Computed values

HfFe3Al2 (No. 65) by optB86b-vdW+SOC -> density of electronic states g(E) within roughly 0.4 eV on either side of the Fermi level 1.035 states/eV per atom, largest atomic spin magnetic moment 0.570 μ_B, highest atom-resolved orbital moment mL in absolute value 0.040 μ_B
Ta4NiIr7 (No. 12), +2% biaxial strain in the (001) plane, other dimensions held by PBEsol -> density of electronic states g(E) within roughly 0.4 eV on either side of the Fermi level 0.609 states/eV per atom, strain-induced change in total energy 25.59 meV atom⁻¹, mean in-plane stress (negative in compression) 13.22 GPa
Ca4N4SeS (C2) by r2SCAN -> density of electronic states g(E) within roughly 0.4 eV on either side of the Fermi level 0.526 states/eV per atom, frequency of the highest optical mode at Γ in the computed cell 1579 cm⁻¹, ΔH_mix relative to Ca2N2S (C2/c) and Ca2N2Se (C2/c) 2.923 meV atom⁻¹
TiV2Mo9 (Immm) by vdW-DF3-opt2 -> density of electronic states g(E) within roughly 0.4 eV on either side of the Fermi level 0.612 states/eV per atom